skutterudite LaFe4As12 by r2SCAN → cell volume per atom 16.9 A^3/atom
MnGa2N3 in Cmc2_1 by r2SCAN → cell volume per atom 11.6 A^3/atom